First-principles data

Mn3Al4 [Immm]
functional: revTPSS
density ρ: 4.96 g/cm^3
total DOS at the Fermi energy: 0.34 per eV per atom

Ca2TcN3 [C2/c]
functional: r²SCAN
density ρ: 4.36 g/cm^3
energy above the convex hull of competing phases: -17 meV atom⁻¹
atomization energy per atom: 5.02 eV/atom
total DOS at the Fermi energy: 0.12 per eV per atom

SrMg11Pd [C2/m]
functional: r²SCAN
density ρ: 2.52 g/cm^3
energy above the convex hull of competing phases: 25 meV atom⁻¹
atomization energy per atom: 2.05 eV/atom
total DOS at the Fermi energy: 0.54 per eV per atom

Rb4Ag12Al8Cl [Imm2], spin polarisation off
functional: r²SCAN
density ρ: 5.41 g/cm^3
atomization energy per atom: 2.87 eV/atom
total DOS at the Fermi energy: 0.339 per eV per atom

Cd2V2O7 [C2/m]
functional: r²SCAN
density ρ: 4.71 g/cm^3
energy above the convex hull of competing phases: -41 meV atom⁻¹
atomization energy per atom: 5.02 eV/atom

HgIn4As4Se [R3m]
functional: r²SCAN+rVV10
density ρ: 6.09 g/cm^3
energy above the convex hull of competing phases: 10 meV atom⁻¹
atomization energy per atom: 2.97 eV/atom
total DOS at the Fermi energy: 0.00 per eV per atom

Sc15MnC8 [P3m1]
functional: r²SCAN
density ρ: 3.24 g/cm^3
energy above the convex hull of competing phases: 50 meV atom⁻¹
atomization energy per atom: 5.71 eV/atom
total DOS at the Fermi energy: 0.31 per eV per atom

Sc4GeSe3 [I4/mmm]
functional: r²SCAN
density ρ: 4.95 g/cm^3
energy above the convex hull of competing phases: -2 meV atom⁻¹
atomization energy per atom: 5.11 eV/atom
total DOS at the Fermi energy: 0.41 per eV per atom

Pd6C [C2/c]
functional: r²SCAN
density ρ: 11.04 g/cm^3
atomization energy per atom: 4.56 eV/atom
total DOS at the Fermi energy: 0.342 per eV per atom

Hf3Pd3Al2 [P63/mcm]
functional: r²SCAN
density ρ: 10.83 g/cm^3
energy above the convex hull of competing phases: 5 meV atom⁻¹
atomization energy per atom: 5.56 eV/atom
total DOS at the Fermi energy: 0.50 per eV per atom

SrZrGe2O7 [P2_1/c]
functional: r²SCAN+rVV10
density ρ: 4.69 g/cm^3
energy above the convex hull of competing phases: 32 meV atom⁻¹
atomization energy per atom: 5.98 eV/atom

Ag3Sc(PO4)2 [C2/m]
functional: r²SCAN+rVV10
density ρ: 5.35 g/cm^3
energy above the convex hull of competing phases: 20 meV atom⁻¹
atomization energy per atom: 5.18 eV/atom

ZrTi3As2 [I4mm]
functional: r²SCAN
density ρ: 6.32 g/cm^3
energy above the convex hull of competing phases: 20 meV atom⁻¹
atomization energy per atom: 5.23 eV/atom
total DOS at the Fermi energy: 0.51 per eV per atom

Ca6Al2O [C2/m]
functional: r²SCAN
density ρ: 2.14 g/cm^3
energy above the convex hull of competing phases: 52 meV atom⁻¹
atomization energy per atom: 3.31 eV/atom
total DOS at the Fermi energy: 0.37 per eV per atom

Bi7NbSi8O28 [P1]
functional: r²SCAN
density ρ: 6.31 g/cm^3
energy above the convex hull of competing phases: 99 meV atom⁻¹
atomization energy per atom: 5.46 eV/atom

BaMg4Ge2 [P4_2/mnm]
functional: r²SCAN
density ρ: 3.72 g/cm^3
energy above the convex hull of competing phases: 51 meV atom⁻¹
atomization energy per atom: 2.76 eV/atom
total DOS at the Fermi energy: 0.36 per eV per atom